Li4NaRbSb2 [R-3m, no. 166] by r²SCAN -> rigidity modulus 16 GPa, modulus of elasticity in tension 37 GPa